Benchmark for 4Hb-TaS2

Lattice constant a: calculated: r2SCAN+rVV10 3.344 Å; rVV10 3.384 Å; r2SCAN+D3(BJ) 3.342 Å; PBE+D3(BJ) 3.316 Å | lab: 3.332 Å (4Hb)
Lattice constant c: calculated: r2SCAN+D3(BJ) 23.77 Å; PBE+D3(BJ) 23.16 Å; rVV10 23.89 Å; r2SCAN+rVV10 23.92 Å | lab: 23.62 Å (4Hb)